First-principles data

Formula, Symmetry, Case, Functional, Remark, Result
LaAu10Ag2, P-1, "Pb(Ag) defect, site fraction 1/4", SOGGA, -, density of states within about 0.4 eV of the Fermi energy 0.353 states/eV per atom
Ta5Si3, Fmmm, "Bi substituting for Si (9-fold site), 1 in 12", r2SCAN+rVV10, -, density of states within about 0.4 eV of the Fermi energy 0.383 states/eV per atom
HgAl2Po4, I-4, "neutral V(Hg) defect, 35-atom supercell, elemental reference states", HSE06 hybrid DFT, doubtful: it includes the strain energy of another functional's geometry, ΔEf 1.71 eV
Rb8Na4Bi3As, Imm2, -, HSE06 hybrid DFT, doubtful: it includes the strain energy of another functional's geometry, "E_mix (ref. Rb2NaBi and Rb2NaAs, both P63/mmc) 7.735 meV/atom"
CaPb2O2Cl2, -, "neutral V(Cl) defect in a sheet, 35-site supercell", DFT (PBEsol), doubtful, work function Φ 3.23 eV
Nb4RhPt3(110) surface, P4/mmm, slab thickness = 5.9 Å, DFT (PBEsol), -, density of states within about 0.2 eV of the Fermi energy 0.815 states/eV per atom
calcium triphosphide, -, "(110)-oriented film, thickness: approx. 11 Å", vdW-DF2, -, work function Φ 3.98 eV
Au5Ag4Ge(101) surface, P4/mmm, slab thickness = 11.4 Å, r2SCAN+rVV10, -, work function Φ 4.69 eV
LuBi2O4At, P4/mmm, "Mg(Bi) defect, site fraction 1/8", BEEF-vdW, doubtful: it includes the strain energy of another functional's geometry, substitution energy E_sub -1.67 eV
Pd4Pt4In, I4/mmm, -, r2SCAN meta-GGA, -, bulk elastic modulus 210 GPa
Sr2AgO2Br(11-20) surface, R-3m, slab thickness = 4.0 Å, HSE12s, -, conduction band minimum below the vacuum level 1.52 eV
CrPO5, P4/n, "freestanding sheet, 1L nanosheet", DFT-LDA, -, ionization potential (IP) 7.13 eV
ordered Cd0.625Zn0.375S0.875Te0.125, Cm, "neutral O(i) defect, 32-atom supercell, elemental reference states", DFT (PBEsol), -, ΔEf -0.39 eV
ordered BaSe0.5Te0.5, Pmmn, -, DFT (PBEsol), -, V/N 38.4 Å^3/atom
Sn6GeO8, P63mc, "neutral O vacancy (site 3 of 4), 30-atom cell, from the pure elements", HSE06 hybrid DFT, -, ΔEf 3.64 eV
Ag12In6Sn, R-3, "neutral In(Ag) defect (10-fold site), 38-site supercell", r2SCAN meta-GGA, -, average nearest-neighbor outward relaxation at the defect site 0.059 Å; maximum host-atom displacement Δr_max 0.178 Å